compound  symmetry  system  theory  remark  result
amorphous In-Ga-Zn oxide (In:Ga:Zn = 2:1:2)  -  O atom (bonded to 3 In and 1 Zn; 3.63 Å from the defect) at interstitial H (charge +1; as a hydroxyl; nearest metals Zn at 2.5 Å, In at 2.7 Å, Zn at 2.7 Å, In at 2.8 Å and In at 3.5 Å)  r2SCAN  not checked against measurements; a learned potential made the glass; includes a lasting rearrangement of the glass; without the cell's charged background, about 0.2 eV higher per unit of positive charge; with the core hole its sign may differ  initial-state O 1s binding-energy shift (relative to its element's mean in the defect-free film) 0.64 eV; initial-state O 1s binding-energy shift (relative to the same atom without the defect) 0.12 eV
amorphous InGaZnO4 surface with 6.9 OH groups per nm²  -  band of the antisymmetric Hf-Cl stretch of Cl bonded to Hf (one mode per cell) at the reacting site after the step O-H* + O-HfCl3* → (O)2HfCl2* + HCl (earlier: HfCl4 binds at O-H and loses Cl as HCl), cell covering 1.2 square nanometres  r2SCAN+rVV10  one small patch, and a learned potential made the glass; the product may have lower forms  mean length of the stretching bonds 2.352 Å; Cartesian force constant between the bond's two atoms (along the bond) 14.0 eV/Å²
monoclinic HfO2  P21/c  C on O's site next to Ta on Hf's site, charge 0, spin 1/2, on the O site with 4 Hf at a mean 2.20 Å, about C1 symmetry, nucleus: O with 4 Hf at 2.14 to 2.23 Å, 2.75 Å from the atom with the most spin  PBEsol on HSE06 geometries  this charge is never the stable one  isotropic ¹⁷O hyperfine coupling a -4.23 MHz; axial ¹⁷O hyperfine coupling b (A∥ = a + 2b) -3.74 MHz; quadrupole coupling eQVzz/h of ¹⁷O -0.63 MHz; net spin on the atom (in its Voronoi cell) 0.024 electrons
β-Ga2O3  C2/m  Hf on Ga's site next to a vacancy of Ga, charge -1, spin 1/2, on the Ga site with 4 O at a mean 1.84 Å and the Ga site with 4 O at a mean 1.84 Å, about Cs symmetry, nucleus: Ga with 6 O at 1.93 to 2.11 Å, 1.99 Å from the atom with the most spin, mean of 2 alike  DD-PBE0 on HSE06 geometries  this charge is never the stable one  quadrupole coupling eQVzz/h of ⁶⁹Ga 10.8 MHz; net spin on the atom (in its Voronoi cell) -0.007 electrons